Simulation summary

| crystal | symmetry | functional | result |
|---|---|---|---|
| monoclinic WAlO4 | P21/c | HSE06 | density of electronic states g(E) within roughly 0.4 eV on either side of the Fermi level 0.318 states/eV per atom |
| YAu3 | Pmmn | HSE06 | V/N 20 A^3/atom |